DFT results

Formula  Space group  System  Method  Remark  Result
ordered Ga0.375Al0.625N  #1  50% unlike-species pairs, P1 ordering  r2SCAN+D3(BJ)  doubtful: it includes the strain energy of another functional's geometry  relative energy vs. the Pm ordering with 50% heteroatomic pairs -4.364 meV atom⁻¹
La4Ni3PdO10  P-1  -  DFT (PBEsol)  doubtful  average volume per atom 12 Å3/atom
Br4 Ti2 Zn1  #12  -  rev-vdW-DF2  -  calculated minimum vertical band gap 0.256 eV
MgLa2SiSe6  R-3  -  vdW-DF-cx  -  electron band mass 0.47 m_0
LaFe2BiO6  R-3  -  PET-OMat-S (machine-learned potential)  not the ground state; without LO-TO splitting  highest phonon wavenumber at q = 0 (without LO–TO splitting) 573 1/cm
Hg1 Mg2 S2 Te1  #8  -  DFT (PBEsol)  -  average volume per atom 27 Å3/atom
MgPd5Al4  P4/mmm  -3% biaxial strain in the (100) plane  OFR2  -  average volume per atom 14 Å3/atom
C14H10N4O4  #2  under uniaxial strain of -0.8% in the [100] direction  rVV10  -  E_strain 0.003 meV atom⁻¹; σ (uniaxial, tension positive) -0.069 GPa
Fe5 Ni1 Pd1 Pt1  #38  +1% (001) biaxial strain  OFR2  -  DOS within ~0.2 eV of EF 0.746 states/eV per atom; near-EF spin polarization -56.11 %; largest local magnetic moment (spin contribution) 2.790 μ_B
Nb1 Sb1 V2  #40  -  r2SCAN+D3(BJ)  -  calculated band gap Eg 0.0 eV
Al5 Pt2 Ti1  #139  -  r2SCAN+rVV10  -  average volume per atom 15 Å3/atom
CH7P7O4  #7  at 1.5 gigapascals  rVV10  -  maximum first-shell P–neighbour separation r_max 2.296 angstrom; volumetric change -8.039 %